First-principles data

Calculations on the neutral Si vacancy (V_Si) in Co2Sc2Si [C2/m] (35-atom supercell) with r²SCAN yield a mean density of states in a window of roughly ±0.4 eV centred on EF of 0.886 states/eV per atom. Calculations on a substitutional B impurity at the P site (B_P) in IrZrP [Pnma] (1 out of 8) with r²SCAN yield a mean density of states in a window of roughly ±0.4 eV centred on EF of 0.321 states/eV per atom. With GGA-PBEsol, we obtain for a substitutional Si impurity at the Ge site (Si_Ge) (next to 2 Co and 4 Fe) in CoFe5Ge6 [P2/m] (1 out of 12) a mean density of states in a window of roughly ±0.4 eV centred on EF of 0.786 states/eV per atom, a degree of spin polarisation around EF of -50.96 %, a net spin magnetic moment per cell of 11.73 μB and a largest local spin magnetic moment μ_spin of 1.429 μB. Calculations on a substitutional Au impurity at the Cu site (Au_Cu) (site 4 of 5) in Cu7Co [P2/m] (1 out of 28) with r²SCAN yield a mean density of states in a window of roughly ±0.4 eV centred on EF of 0.396 states/eV per atom, a degree of spin polarisation around EF of -29.04 %, a net spin magnetic moment per cell of 7.1 μB and a largest local spin magnetic moment μ_spin of 1.857 μB.